[vdW-DF2] tetragonal Ba2InO4 (space group No. 139): energy of formation = -2.36 eV per atom
[r²SCAN] tetragonal MgVGe (space group No. 129): volume = 16.6 Å³ per atom
[mTASK] In2GaAlSb3As (space group P1), +1% biaxial strain in the (001) plane: calculated smallest direct gap = 0.892 eV
[HSE06] Ba3Sb2S4Te2 (space group R-3m): calculated band gap = 0.95 eV
[MACE-MPA-0 (machine-learned potential)] CaTlO6Br (space group P312): volume = 14.2 Å³ per atom
[PET-OMAD-S (machine-learned potential)] Heusler HfRu2Sn: shear modulus (Hill average) = 120.6 GPa, Young's modulus (Hill average) = 302.6 GPa, elastic constant C11 = 368.1 GPa, elastic constant C12 = 124.0 GPa, elastic constant C44 = 119.7 GPa, Poisson's ratio (Hill average) = 0.254
[G0W0+BSE] hexagonal NaAlAsH (space group No. 186): refractive index at 589 nm with excitons = 2.804
[r²SCAN] trigonal Ti2VAlC2 (space group No. 156): resistivity from phonons at 300 K (in the basal plane) = 30.68 μΩ cm, resistivity from phonons at 300 K (along c) = 140.2 μΩ cm, electron-phonon coupling constant λ = 0.168, electrons' mean free path at 300 K = 8.628 nm
[HISS] rhombohedral ordered Cd0.25Hg0.25Zn0.5S (space group No. 160): calculated smallest direct gap = 2.078 eV
[PBEsol] orthorhombic LaYBi2O4Se2 (space group No. 38): calculated band gap = 1.35 eV
[HSE06] tetragonal Nd2BiO2 (space group No. 139): density of states within about 0.2 eV of the Fermi level = 0.814 states/eV per atom, spin polarisation near the Fermi level = 85.40 %, largest spin moment on one atom = 3.037 μB
[PET-OMAD-S (machine-learned potential)] hexagonal Ti4ZnInO2 (space group No. 187), +1.2% biaxial strain in the (10-10) plane: volume = 13.5 Å³ per atom
[PBEsol] TaW5 (space group Cmmm), -2.4% uniaxial strain along [001]: density of states within about 0.2 eV of the Fermi level = 0.368 states/eV per atom, energy relative to the unstrained cell = 10.90 meV/atom, uniaxial stress, positive in tension = -9.222 GPa
[rVV10] hexagonal BaO (space group No. 186): volume = 24.7 Å³ per atom
[AM05] herzenbergite (SnS): lowest optical phonon at the zone centre (negative if imaginary) = 36.50 cm⁻¹
[PBEsol] trigonal Ni2In2Ge (space group No. 164): density of states within about 0.2 eV of the Fermi level = 0.364 states/eV per atom, shear modulus (Hill average) = 46.24 GPa, Young's modulus (Hill average) = 122.6 GPa, elastic constant C11 = 170.6 GPa, elastic constant C12 = 100.3 GPa, elastic constant C13 = 81.44 GPa
[HSE06] triclinic Ba3As2P4N8O6 (space group No. 2): highest zone-centre vibration of the computed cell = 1208 cm⁻¹, energy of mixing from Ba3P6N8O6 and Ba3As6N8O6 in the P-3 structure = -1.920 meV/atom
[LDA] tetragonal NbRuNiAl (space group No. 119), at 6 GPa: density of states within about 0.2 eV of the Fermi level = 0.652 states/eV per atom, mean Fermi velocity = 2.428 10⁵ m/s
[PET-OMAD-S (machine-learned potential)] rhombohedral CuSiBiS (space group No. 160): shear modulus (Hill average) = 22.37 GPa, Young's modulus (Hill average) = 59.17 GPa, elastic constant C11 = 102.6 GPa, elastic constant C12 = 41.68 GPa, elastic constant C13 = 27.54 GPa, elastic constant C33 = 102.8 GPa
[MGGAC] Hf2ZnCd (space group P4/mmm): mean Fermi velocity = 3.825 10⁵ m/s
[r2SCAN+SOC] TiTa2W3 (space group P-3m1): density of states within about 0.2 eV of the Fermi level = 1.035 states/eV per atom
[r²SCAN] hexagonal HfPd2 (space group No. 191): lowest optical phonon at the zone centre (negative if imaginary) = -63.91 cm⁻¹
[HSEsol+SOC] trigonal ordered CaAuP0.5Sb0.5 (space group No. 156), at 4 GPa: density of states within about 0.2 eV of the Fermi level = 0.013 states/eV per atom
[HSE06+D3(BJ)] Zr3S5Te (space group P3m1) (remark: without LO-TO splitting): top optical phonon = 363 cm⁻¹